DFT results

silicon dangling bond with two O back-bonds and one Si back-bond near the SiO₂/Si(110) interface, 1.4 Å into the amorphous SiO2 from interface 1, total charge 0, reaction: Si-H + H2O → Si-OH + H2 by HSE06 + transition-state theory with a kT/h prefactor (remark: one path at one site in one model; not checked against measurements) -> lg(k_f/s⁻¹), ZPE-corrected, at 125 °C -7.0, lg(k_f/s⁻¹), ZPE-corrected, at 400 °C 1.4
singly coordinated O bonded to one Hf near the a-HfO₂/monolayer WSe₂ interface, 1.2 Å into the amorphous HfO2 from interface 1, total charge 0, reaction: O-H + H′2 → O-H′ + HH′ by HISS + transition-state theory with a kT/h prefactor (remark: one path at one site in one model; more than one step, with one saddle converged; not checked against measurements) -> lg(k_f/s⁻¹), ZPE-corrected, at 125 °C 1.7, lg(k_f/s⁻¹), ZPE-corrected, at 400 °C 6.5, log10 of the ZPE-corrected reverse rate constant in s⁻¹ at 125 °C 1.7, log10 of the ZPE-corrected reverse rate constant in s⁻¹ at 400 °C 6.5
Si dangling bond back-bonded to three O atoms near the interface of SiO₂ on the polar (0001) and (000-1) faces of 4H-SiC, 4.6 Å into the amorphous SiO2 from interface 1, the Si face, (0001), of 4H-SiC against SiO2, total charge 0, reaction: Si-H → bare Si + H on a nearby anion by RPBE + transition-state theory with a kT/h prefactor (remark: one path at one site in one model; the same calculation in HSE06 missed its lab check) -> lg(k_f/s⁻¹), ZPE-corrected, at 125 °C -28.4, lg(k_f/s⁻¹), ZPE-corrected, at 400 °C -11.3, log10 of the ZPE-corrected reverse rate constant in s⁻¹ at 125 °C -2.6, log10 of the ZPE-corrected reverse rate constant in s⁻¹ at 400 °C 4.0
near-interface O vacancy in HfO₂/SiO₂/strained Si₀.₅Ge₀.₅(001) (in-plane lattice constant of Si), 0.3 Å into the Si0.5Ge0.5 from interface 1, the upper (001) face of Si0.5Ge0.5 against SiO2, total charge 0, reaction: Si-Si + H2 → Si-H + H-Si by HSE06 + transition-state theory with a kT/h prefactor (remark: one path at one site in one model; not checked against measurements) -> lg(k_f/s⁻¹), ZPE-corrected, at 125 °C -17.2, lg(k_f/s⁻¹), ZPE-corrected, at 400 °C -4.7, log10 of the ZPE-corrected reverse rate constant in s⁻¹ at 125 °C -6.0, log10 of the ZPE-corrected reverse rate constant in s⁻¹ at 400 °C 2.0
dangling bond of N3≡Si• type near the Si₃N₄ interface with both polar faces of GaN, 5.1 Å into the amorphous Si3N4 from interface 2, the N face, (000-1), of GaN against Si3N4, total charge 0, reaction: Si-H + H′2 → Si-H′ + HH′ by r2SCAN + transition-state theory with a kT/h prefactor (remark: one path at one site in one model; a route with other bond changes is lower; not checked against measurements) -> lg(k_f/s⁻¹), ZPE-corrected, at 125 °C -20.1, lg(k_f/s⁻¹), ZPE-corrected, at 400 °C -6.4, log10 of the ZPE-corrected reverse rate constant in s⁻¹ at 125 °C -20.1, log10 of the ZPE-corrected reverse rate constant in s⁻¹ at 400 °C -6.4
a Si dangling bond (backed by three Si) near the interface of Al2O3 on Si(001), 0.9 Å into the Si from interface 1, the upper (001) face of Si against Al2O3, total charge 0, reaction: Si-H → bare Si + H in a nearby bond by r2SCAN + transition-state theory with a kT/h prefactor (remark: one path at one site in one model; the same calculation in HSE06 missed its lab check) -> lg(k_f/s⁻¹), ZPE-corrected, at 125 °C -10.2, lg(k_f/s⁻¹), ZPE-corrected, at 400 °C -0.5
a Si dangling bond (backed by three Si) near the interface of HfO2/SiO2 on Si(001), 0.6 Å into the Si from interface 4, the lower (001) face of Si against SiO2, total charge 0, reaction: Si• + NH3 → Si-NH2 + H by HSE06 + transition-state theory with a kT/h prefactor (remark: one path at one site in one model; the bonds that change differ from those named; the released atom ends up bonded, not free; not checked against measurements) -> lg(k_f/s⁻¹), ZPE-corrected, at 125 °C -2.9, lg(k_f/s⁻¹), ZPE-corrected, at 400 °C 3.8
Si2=N• dangling bond near the Si₄O₅N₂/Si(001) interface, 4.6 Å into the amorphous Si4O5N2 from interface 2, total charge 0, reaction: N-H + H′2 → N-H′ + HH′ by HISS + transition-state theory with a kT/h prefactor (remark: one path at one site in one model; the reactants have a lower arrangement; not checked against measurements) -> lg(k_f/s⁻¹), ZPE-corrected, at 125 °C -29.1, lg(k_f/s⁻¹), ZPE-corrected, at 400 °C -11.7